Simulation summary

Compound & System & Functional & Remark & Result \\
\hline
subsurface interstitial N under the Ni/Si-terminated NiSi(111) surface & axes b < a < c, 1.3 N atoms/nm², most stable site 2.15 to 4.3 Å deep & rev-vdW-DF2 & - & height of the nitrogen atom over the uppermost atoms of the pristine surface -2.82 Å; nearest-neighbor N–Si distance 1.75 Å; nearest-neighbor N–Ni distance 1.95 Å; N Bader charge -1.80 e \\
one N-for-Si substitution 4.4 Å deep in C54-type TiSi$_{2}$(111) with Si termination & cell edges a₀ < b₀ < c₀, N sits off the site in the optimized structure & rev-vdW-DF2 & the clean surface is partly reconstructed; metastable, as a structure with a displaced host atom lies lower & height of the nitrogen atom over the uppermost atoms of the pristine surface -5.28 Å; N off-centering distance 1.20 Å; nearest-neighbor N–Si distance 1.81 Å; nearest-neighbor N–Ti distance 1.92 Å; N Bader charge -1.67 e; largest atomic displacement in the host lattice 0.19 Å \\